Calculated properties

## Th2Co7 [R-3m]
r²SCAN results
formation enthalpy: 0.0 eV/atom

## Ca2 Ga3 Si1 [Cm]
r²SCAN results
formation enthalpy: -0.5 eV/atom

## Pd8 Sb1 Te2 [C2/m]
r²SCAN results
formation enthalpy: -0.3 eV/atom

## Rh6 V1 Zr1 [P4/mmm]
r²SCAN results
formation enthalpy: -0.6 eV/atom

## Ca4AgAuN2 [Amm2]
r²SCAN results
formation enthalpy: -0.8 eV/atom

## Cu1 Ga2 Zr1 [Cmcm]
r²SCAN results
formation enthalpy: -0.5 eV/atom

## Ge1 Se2 Sn1 [P2_1/m]
r²SCAN+rVV10 results
formation enthalpy: -0.3 eV/atom

## Co1 Ga1 Sc4 [C2/c]
r²SCAN results
formation enthalpy: -0.3 eV/atom

## Na2 S6 Sr2 U1 [C2/m]
r²SCAN+rVV10 results
formation enthalpy: -1.8 eV/atom

## Ru1 V6 W1 [Amm2]
r²SCAN results
formation enthalpy: -0.2 eV/atom

## Au7 Sn1 [C2/m]
r²SCAN results
formation enthalpy: 0.0 eV/atom

## Co1 Fe2 Zr3 [P4/mmm]
r²SCAN results
formation enthalpy: -0.1 eV/atom

## Mo4 V5 W1 [P4/mmm]
r²SCAN results
formation enthalpy: -0.1 eV/atom

## Y(SH)3 [P63/m]
r²SCAN results
formation enthalpy: -1.0 eV/atom

## ZnMnCr2F8 [C2/m]
r²SCAN+U results
formation enthalpy: -2.7 eV/atom

## Mg1 Tl2 Yb1 [Fm-3m]
r²SCAN results
formation enthalpy: -0.4 eV/atom

## Fe1 Ni1 Rh1 [I4mm]
r²SCAN results
formation enthalpy: -0.1 eV/atom

## Ga1 Hf1 Mn6 Sn5 [P-6m2]
r²SCAN results
formation enthalpy: -0.1 eV/atom

## BaLaMnNbO6 [P1]
r²SCAN+U results
formation enthalpy: -3.2 eV/atom

## Y3 Zr1 [P-6m2]
r²SCAN results
formation enthalpy: 0.1 eV/atom

## Rh5 Zn1 [P4/mmm]
r²SCAN results
formation enthalpy: -0.1 eV/atom

## Ir1 Ni3 Sc4 [Pmmm]
r²SCAN results
formation enthalpy: -0.6 eV/atom

## Cs3Ag2SrBr9 [P-3m1]
r²SCAN+rVV10 results
formation enthalpy: -1.4 eV/atom

## La3GaSn6 [Cmmm]
r²SCAN results
formation enthalpy: -0.7 eV/atom

## Ba2 Rh5 Si4 [Fmmm]
r²SCAN results
formation enthalpy: -0.9 eV/atom

## C15H14BrNO [C2]
r²SCAN+rVV10 results
formation enthalpy: -0.1 eV/atom

## LuTiO3Br [C2/m]
r²SCAN results
formation enthalpy: -3.2 eV/atom

## O6 Pb1 Ti2 Zn1 [C2/c]
r²SCAN results
formation enthalpy: -2.5 eV/atom

## Ga3 In1 Rh1 [P1]
r²SCAN results
formation enthalpy: -0.3 eV/atom

## Fe1 Ni1 O6 Y2 [P2_1/c]
r²SCAN+U results
formation enthalpy: -2.7 eV/atom

## 12R-K2LiAlF6
r²SCAN results
formation enthalpy: -3.5 eV/atom

## CoNi5 [Amm2]
r²SCAN results
formation enthalpy: 0.0 eV/atom